DFT results

Task: estimate the DFT-r2SCAN result for monoclinic Ba3Sr7Ga4 (C2/m).
Answer: compression modulus 18 GPa

Task: estimate the r2SCAN+rVV10 result for triclinic C12H32S2Si4 (P-1).
Answer: average QTAIM atomic volume of Si 8.8 Å³, average QTAIM atomic volume of C 13.7 Å³, average QTAIM atomic volume of H 7.2 Å³ and average QTAIM atomic volume of S 25.5 Å³

Q: What does r2SCAN+rVV10 give for orthorhombic C8H20Cl3NPd (Immm)?
A: The me* (DOS) is 12 m₀, the conduction band effective density of states Nc at 300 K is 9.8e+20 per cm³, the gap to the next-higher conduction band is 0.11 eV, the mdh* is 18 m₀, the valence-band effective DOS at 300 K is 1.8e+21 per cm³ and the energy separation ΔE to the next valence band is 0.03 eV.

Task: estimate the DFT-r2SCAN result for tetragonal Sr2PdPt4Sn3 (P-4m2).
Answer: V/N 22.2 A^3/atom

Q: What does DFT-r2SCAN give for orthorhombic CaMgAg (Cmcm)?
A: The plasma frequency is 5.17 eV, the root mean square (RMS) electron velocity on the Fermi surface is 7.09 ×10⁵ m/s, the resistivity–mean free path product (ρλ) is 14.0 ×10⁻¹⁶ Ω m², the lowest Drude plasma frequency is 4.32 eV, the maximum plasma energy ħω_p is 6.27 eV and the figure of merit ρλ along the optimal transport axis is 10.7 ×10⁻¹⁶ Ω m².

Q: What does r2SCAN+U give for hexagonal TmFeO3 (P63cm)?
A: The net moment of the non-4f electrons is 0.00 μB per formula unit.

Q: What does DFT-r2SCAN give for cubic NiMn2S4 (Fd-3m)?
A: The L* is 63, the CIELAB a* (+ red, − green) is 5, the CIELAB b* is -10 and the CIE 1976 a,b chroma is 11.

Task: estimate the DFT-r2SCAN result for tetragonal TiWIr6 (P4/mmm).
Answer: real part ε1 of the complex permittivity for 633 nm light 18 and imaginary part of the dielectric constant at a wavelength of 633 nm 50

Q: What does DFT-r2SCAN give for tetragonal HfZrMnRh (P4mm)?
A: The spectral position of the reflectivity minimum is 560 nm and the R_min at the reflectivity dip is 50 %.

Task: estimate the DFT-r2SCAN result for orthorhombic BaGd2CuO5 (Pnma).
Answer: energy above the hull (EAH) 0.0 meV/atom, cohesive energy per atom 6.04 eV atom⁻¹ and ρ_calc 7.77 g/cc

Task: estimate the r2SCAN+rVV10 result for monoclinic Bi(NO3)(SeO3) (C2/c).
Answer: compression modulus 37 GPa

Task: estimate the DFT-r2SCAN result for Zn2As2O7 (C2/c).
Answer: compression modulus 90 GPa